DFT results

Crystal & Case & Method & Remark & Result \\
\hline
gas-phase reaction NH3 + SiCl(OSiH3)3 → HCl + Si(NH2)(OSiH3)3 & second reactant: a molecular model of a chloride; surface modeled: silica & transition-state theory with Eckart tunneling on PBE0-D3(BJ)//ωB97X-D3(BJ) & not checked against measurements & log10 of the rate constant in cm³ molecule⁻¹ s⁻¹ (100 °C, high-pressure limit) -20.2; log10 of the rate constant in cm³ molecule⁻¹ s⁻¹ (200 °C, high-pressure limit) -19.0; log10 of the rate constant in cm³ molecule⁻¹ s⁻¹ (300 °C, high-pressure limit) -18.2; log10 of the rate constant in cm³ molecule⁻¹ s⁻¹ (400 °C, high-pressure limit) -17.7 \\
3C-SiC (F-43m) containing 1.8×10²¹ cm⁻³ of substitutional P_C (3.7% of the C sublattice) & periodic dopants in charge state q = 0, undoped lattice parameters from r2SCAN, w/o SOC & LAK on r2SCAN geometries & the same calculation in HSE06 missed its lab check & optical effective mass (undoped host with as many electrons in rigid bands) 0.388 m_e; unscreened plasma energy (undoped host with as many electrons in rigid bands) 2.52 eV \\
gas-phase reaction Zn(OiPr)2 → ZnH(OiPr) + Me2CO & - & PBE0-D3(BJ) & not checked against measurements & reaction enthalpy at 298 K 73.5 kJ/mol; reaction entropy at 298 K and 1 bar 181 J/(mol K) \\
clean Pt(111) & MoO2Cl2 adsorbed, cell footprint 1.07 nm² & optB88-vdW//r2SCAN+rVV10 & not checked against measurements; its electronic state is in doubt; the adsorbed molecule has a nearly broken bond & molecular adsorption energy (negative if bound) -1.20 eV \\